DFT results

DFT-PBE run on Hf2Sn2S3Se5 (#6), Cl substitutional on Se (site 2 of 5), 1 out of 10 (remark: doubtful) finished: total magnetization of the cell = 0.445 μB, maximum local spin moment = 0.140 μB
PBE+D3(BJ) run on Sb4Se3STe2 (Pm) finished: mean Se–neighbor distance (3 nearest neighbors) = 2.815 Å, mean S–neighbor distance (3 nearest neighbors) = 2.692 Å
GFN1-xTB (tight binding) run on TaW2MoS8 (#25), Nb substitutional on W (site 1 of 2), 25% Nb substitution finished: N(E) within ~0.4 eV of E_F = 0.456 states/eV per atom
DFT (LDA) run on Na4SnS4 (#114), (001)-oriented surface, 10.4 Å thick finished: EA = 4.11 eV
DFT (LDA) run on TlInS2 (I222) finished: orientationally averaged effective hole mass (harmonic average) = 0.532 mₑ
DFT (r2SCAN) run on BaSrSi4 (C2221), (110) surface, 20.0 Å film finished: surface energy = 0.89 J/m2
DFT-PBE run on Ca2Mn3O8 (C2/m) finished: net magnetization = 0.69 Bohr magnetons per atom
DFT-PBEsol run on Ge3Si3N8 (P-6), neutral N vacancy (next to 3 Ge), 28-atom cell finished: total magnetization of the cell = 1 μB, maximum local spin moment = 0.049 μB
rev-vdW-DF2 run on W2SSe2Te (#8), freestanding sheet, 2-layer stack finished: m_e* = 0.49 mₑ
PET-OMAD-S (machine-learned potential) run on Zn6P3I2Br (#157) finished: aggregate shear-wave velocity V_S = 1.672 km/s, Debye temperature from elastic constants = 191.7 K
DFT (r2SCAN) run on InAs (#205), (001)-oriented surface, 11.1 Å thick finished: average nearest-neighbor distance ⟨d_NN⟩ = 2.600 Å, slab thickness between the outermost nuclei = 9.711 Å, separation of the closest pair of atoms = 2.567 Å
DFT-PBE run on hexagonal La2O3 (P-3m1), P substituting for O (4-fold site), 5.56% P finished: length of lattice vector a = 4.023 Å, length of lattice vector c = 6.223 Å, mean distance between the dopant and its 4 nearest neighbours = 2.779 Å, lattice volume change on a per-atom basis = 4.815 %